Calculated properties

monoclinic HfO2 [P21/c], W on Hf's site next to a vacancy of O, charge 0, spin 1, on the O site with 4 Hf at a mean 2.20 Å, about C1 symmetry, nucleus: Hf with 6 O at 2.06 to 2.19 Å, 3.32 Å from the atom with the most spin / r²SCAN on HSE06 geometries / Voronoi spin population of the atom: -0.001 electrons
rutile SnO2, substitutional Ag impurity at the Sn site, charge -1, spin 1, about D2h symmetry, nucleus: Sn with 6 O at 2.02 to 2.08 Å, 3.72 Å from the atom with the most spin, mean of 4 alike / HSE06 / Voronoi spin population of the atom: 0.002 electrons / l = 1 component of the spin population in the atom's PAW sphere: 0.001 electrons / d-projected spin magnetization within the atom's PAW sphere: 0.002 electrons / f-electron spin density integrated over the atomic PAW sphere: 0.001 electrons
3C-SiC, Si vacancy paired with a substitutional N impurity at the C site, 3C polytype, charge -1, spin 1, about C3v symmetry, nucleus: Si with 4 C at 1.87 to 1.89 Å, 4.64 Å from the atom with the most spin, mean of 3 alike / r²SCAN on HSE06 geometries / Voronoi spin population of the atom: 0.004 electrons
beta-Ga2O3 [C2/m], Cd on Ga's site, charge +1, spin 1, on the Ga site with 6 O at a mean 2.00 Å, about Cs symmetry, nucleus: Cd with 6 O at 2.06 to 2.20 Å, part of the defect, 2.17 Å from the atom with the most spin / r²SCAN on HSE06 geometries / Voronoi spin population of the atom: 0.203 electrons
monoclinic ZrO2, H interstitial paired with a substitutional Ta impurity at the Zr site, charge -1, spin 1/2, about C1 symmetry, nucleus: Ta with 1 H at 1.81 Å and 7 O at 2.07 to 2.32 Å, part of the defect and with the most spin / HSE06 / Voronoi spin population of the atom: 0.683 electrons / site-projected net spin of s character (PAW sphere): 0.077 electrons / l = 1 component of the spin population in the atom's PAW sphere: 0.001 electrons / d-projected spin magnetization within the atom's PAW sphere: 0.681 electrons / f-electron spin density integrated over the atomic PAW sphere: 0.001 electrons
Si, substitutional S paired with substitutional Ge, charge +1, spin 1/2, about C3v symmetry, nucleus: Si with 4 Si at 2.35 to 2.36 Å, 3.65 Å from the atom with the most spin, mean of 3 alike / PBEsol on HSE06 geometries / Voronoi spin population of the atom: 0.020 electrons
zinc-blende Si0.5Ge0.5, Co interstitial, an ordered alloy, charge 0, spin 3/2, about Td symmetry, nucleus: Si with 4 Ge at 2.40 Å, 4.61 Å from the atom with the most spin, mean of 12 alike / DD-PBE0 on HSE06 geometries / Voronoi spin population of the atom: 0.021 electrons
HfZrO4 [Pc], F on O's site next to W on Hf's site, polar orthorhombic phase, Hf and Zr in alternate (001) planes, charge 0, spin 3/2, on the O site with 2 Hf and 1 Zr at a mean 2.11 Å, about C1 symmetry, nucleus: Hf with 7 O at 2.04 to 2.23 Å, 3.33 Å from the atom with the most spin / r²SCAN on HSE06 geometries / Voronoi spin population of the atom: 0.009 electrons
GaP, Ga vacancy paired with a substitutional O impurity at the P site, charge 0, spin 1, about C3v symmetry, nucleus: Ga with 4 P at 2.34 to 2.37 Å, 2.34 Å from the atom with the most spin, mean of 3 alike / HSE06 / Voronoi spin population of the atom: 0.005 electrons / site-projected net spin of s character (PAW sphere): -0.003 electrons / l = 1 component of the spin population in the atom's PAW sphere: -0.003 electrons / d-projected spin magnetization within the atom's PAW sphere: 0.007 electrons
MgO [Fm-3m], Ga on Mg's site next to Sc on Mg's site, charge +1, spin 1/2, about C2v symmetry, nucleus: Sc with 6 O at 2.09 to 2.12 Å, part of the defect, 3.07 Å from the atom with the most spin / HSE06 (remark: this charge is never the stable one) / Voronoi spin population of the atom: 0.001 electrons / l = 1 component of the spin population in the atom's PAW sphere: -0.001 electrons / d-projected spin magnetization within the atom's PAW sphere: -0.004 electrons
hexagonal La2O3, substitutional Y impurity at the La site paired with a substitutional N impurity at the O site, charge 0, spin 1/2, on the O site with 6 La at a mean 2.73 Å, about Cs symmetry, nucleus: Y with 6 O at 2.24 to 2.73 Å and 1 N at 2.69 Å, part of the defect, 2.69 Å from the atom with the most spin / DD-PBE0 on HSE06 geometries / Voronoi spin population of the atom: -0.002 electrons
HfSiO4 [I41/amd], F on O's site next to a vacancy of O, charge 0, spin 1/2, about Cs symmetry, nucleus: Hf with 1 F at 2.06 Å and 7 O at 2.07 to 2.29 Å, 4.36 Å from the atom with the most spin / HSE06 (remark: this charge is never the stable one) / Voronoi spin population of the atom: 0.006 electrons / l = 1 component of the spin population in the atom's PAW sphere: 0.001 electrons / d-projected spin magnetization within the atom's PAW sphere: 0.005 electrons
diamond (C), substitutional Zr, charge -1, spin 1/2, about D2d symmetry, nucleus: Zr with 12 C at 1.93 to 2.60 Å, part of the defect and with the most spin / PBEsol on HSE06 geometries / Voronoi spin population of the atom: 0.382 electrons
Ge, H interstitial paired with a monovacancy, at the measured lattice, charge 0, spin 1/2, about Cs symmetry, nucleus: Ge with 4 Ge at 2.45 to 2.47 Å, 4.17 Å from the atom with the most spin, mean of 2 alike / DD-PBE0 on HSE06 geometries (remark: probably depends on the cell's size; sensitive to the k-mesh) / Voronoi spin population of the atom: 0.035 electrons